Task: estimate the r²SCAN result for CsGeTlCl6 (P312).
Answer: crystallographic density Dx 3.236 g/cc, mean nearest-neighbour (NN) spacing 2.720 Å, lattice parameter a 6.892 Å, c-axis length 7.768 Å and mean distance d_avg of the 6 nearest atoms from the Ge site 2.682 Å